Simulation summary

compound & space group & system & method & result \\
\hline
orthorhombic CuAlTe2 (copper aluminum telluride) & Pmc21, No. 26 & H in an interstitial position & the study of a defect (r2SCAN, against HSE06's band edges) & E_form (mid-gap Fermi level, growth conditions favoring the defect) 1.41 eV \\
rhombohedral CaIn2P2 & R-3m, No. 166 & H in an interstitial position & the study of a defect (r2SCAN, against HSE06's band edges) & E_form (mid-gap Fermi level, growth conditions favoring the defect) 1.73 eV \\
tetragonal K2PdSi5S12 & I4/mcm, No. 140 & S-site P & the study of a defect (r2SCAN, against HSE06's band edges) & E_form (mid-gap Fermi level, growth conditions favoring the defect) 2.13 eV; acceptor-related photoluminescence band maximum ħω_max 1.45 eV; defect capture barrier Eb (classical) 1.46 eV \\
orthorhombic PbBr2 (lead dibromide) & Pca21, No. 29 & Br-site Se & the study of a defect (r2SCAN, against HSE06's band edges) & E_form (mid-gap Fermi level, growth conditions favoring the defect) 0.44 eV \\
SbO2F & P21/c & Ge on Sb's site & the study of a defect (r2SCAN+rVV10, against HSE06's band edges, with one trapped carrier's self-interaction removed) & E_form (mid-gap Fermi level, growth conditions favoring the defect) 2.34 eV \\
tetragonal CuMgBeAlS4 & I-4, No. 82 & Cu-site Ni & the study of a defect (r2SCAN, against HSE06's band edges) & E_form (mid-gap Fermi level, growth conditions favoring the defect) 0.45 eV \\
monoclinic In2Ga7Te9 & C2/m, No. 12 & In-site Cd & the study of a defect (r2SCAN+rVV10, against HSE06's band edges) & E_form (mid-gap Fermi level, growth conditions favoring the defect) 0.42 eV \\
cubic antiperovskite Ca3SnO & - & H in an interstitial position & the study of a defect (r2SCAN, against HSE06's band edges) & E_form (mid-gap Fermi level, growth conditions favoring the defect) 1.46 eV \\
orthorhombic MgAl4As4Te & Pca21, No. 29 & As-site Si & the study of a defect (r2SCAN+rVV10, against HSE06's band edges, with one trapped carrier's self-interaction removed) & E_form (mid-gap Fermi level, growth conditions favoring the defect) 0.72 eV \\
TeSe5 & C2 & interstitial H & the study of a defect (r2SCAN+rVV10, against HSE06's band edges) & E_form (mid-gap Fermi level, growth conditions favoring the defect) 1.60 eV \\
orthorhombic SrO3 & Aea2, No. 41 & H in an interstitial position & the study of a defect (r2SCAN, against HSE06's band edges) & E_form (mid-gap Fermi level, growth conditions favoring the defect) -0.88 eV \\
orthorhombic PbMg2Zn7SnTeO16 & C2221, No. 20 & Zn-site Li & the study of a defect (r2SCAN, against HSE06's band edges, with one trapped carrier's self-interaction removed) & E_form (mid-gap Fermi level, growth conditions favoring the defect) 0.63 eV \\